In the lab, SrTa2O6 (phase not stated) shows a static permittivity of 110.
Task: estimate the GGA-PBEsol result for SrTa₂O₆ (P4/mmm).
Answer: ε_s 79.3

Q: What does SOGGA give for Ba2CN2BrI (Cm) (at 1.5 GPa)?
A: The ε_s is 8.6.

Task: estimate the r²SCAN+D3(BJ)-ATM result for CsPdBr₃ (C2/m).
Answer: ε_s 5.9

In the lab, unstrained Ba2ScSbO6 (tetragonal) shows a static permittivity of 24.3 (at 1 MHz).
Q: What does N12 give for double perovskite Ba₂ScSbO₆ (+2.25% (001) biaxial strain, out-of-plane dimension fixed)?
A: The ε_s is 29.6.

Task: estimate the GGA-PBEsol result for TiSi3C4 (Amm2).
Answer: ε_s 15.3

Q: What does r²SCAN give for KLaTi₂O₆ (C2/m) (uniaxial [010] strain of +2%, laterally clamped)?
A: The ε_s is 18.2.

Task: estimate the r²SCAN result for tetragonal LaVO4 (I41/amd) (at 3 GPa).
Answer: ε_s 11.4

Task: estimate the r²SCAN result for GaAl2BP4 (R3m) (+2.4% biaxial strain in the (0001) plane) (remark: doubtful).
Answer: ε_s 10.8

Task: estimate the r²SCAN result for TiGeSi₂O₈ (Immm) ((001)-plane biaxial strain: +1.6%).
Answer: ε_s 22.6

Q: What does r²SCAN give for InGa₃P₄ (P3m1) ((101̄0)-plane biaxial strain: -3.6%) (remark: doubtful)?
A: The ε_s is 11.1.

Q: What does GGA-PBEsol give for NaSrCaInBr₆ (R3)?
A: The ε_s is 8.6.

Q: What does r²SCAN give for KAuH₂ (Immm)?
A: The ε_s is 11.2.

Q: What does r²SCAN give for Ca₄AsSeSCl (I4̄m2) (+0.5% [100] uniaxial strain)?
A: The ε_s is 12.0.

Q: What does r²SCAN give for Y2NaAgS4 (Pm)?
A: The ε_s is 14.6.

Q: What does GGA-PBEsol give for Zn₄InGaO₇ (P6₃/mmc) ((0001)-plane biaxial strain: -2.4%) (remark: doubtful)?
A: The ε_s is 10.8.

Task: estimate the r²SCAN result for NaTlSSe (I2₁2₁2₁) (remark: doubtful).
Answer: ε_s 10.8